DFT results

| Formula | Functional | Remark | Computed lower sheet's gap [eV] | Computed upper sheet's gap [eV] |
|---|---|---|---|---|
| GaS on SbI3 | HSE06 with r2SCAN's spin-orbit shift | - | 2.42 | 3.30 |
| TiNBr/GeS vdW heterojunction | HSE06 with r2SCAN's spin-orbit shift | unreliable, as it has next to no gap | 2.38 | 1.60 |